{"formula": "chalcopyrite InGaP2", "sg": "I-42d", "case": "interstitial Ga, in the growth that favours it most", "xc": "r2SCAN with HSE06 band edges", "remark": "further charges may be stable", "defect formation energy with EF halfway between the VBM and CBM [eV]": 3.07}
{"formula": "AgInTeSe", "sg": "Cc", "case": "N_{Se} defect, in the growth that favours it most", "xc": "r2SCAN+rVV10 with HSE06 band edges", "defect formation energy with EF halfway between the VBM and CBM [eV]": 3.18}
{"formula": "strontium yttrium fluoride SrYF₅", "sg": "C2/c", "case": "Hᵢ defect, in the growth that favours it most", "xc": "r2SCAN with HSE06 band edges", "defect formation energy with EF halfway between the VBM and CBM [eV]": 1.12}
{"formula": "AgIn₂SbTe₂", "sg": "Cmc2₁", "case": "O_{Sb} defect, in the growth that favours it most", "xc": "r2SCAN+rVV10 with HSE06 band edges", "remark": "further charges may be stable", "defect formation energy with EF halfway between the VBM and CBM [eV]": 1.66}
{"formula": "calcium bismuth oxide CaBi₄O₉", "sg": "P2/c", "case": "F_{O} defect, site 4g at 0.27 0.05 0.95, in equilibrium with the phases into which the crystal would decompose", "xc": "r2SCAN with HSE06 band edges", "remark": "further charges may be stable", "defect formation energy with EF halfway between the VBM and CBM [eV]": 0.73}
{"formula": "cadmium zinc selenide CdZn₃Se₄", "sg": "P4̄3m", "case": "Li_{Cd} defect, in the growth that favours it most", "xc": "r2SCAN with HSE06 band edges", "remark": "further charges may be stable", "defect formation energy with EF halfway between the VBM and CBM [eV]": 0.05}
{"formula": "calcium bismuth oxide CaBi₂O₄", "sg": "C2/m", "case": "La_{Ca} defect, in the growth that favours it most", "xc": "r2SCAN with HSE06 band edges", "defect formation energy with EF halfway between the VBM and CBM [eV]": 0.10}
{"formula": "luzonite-type InGa₃As₄", "case": "vanadium-for-gallium substitution, in the growth that favours it most", "xc": "r2SCAN+rVV10 with HSE06 band edges", "defect formation energy with EF halfway between the VBM and CBM [eV]": 1.32}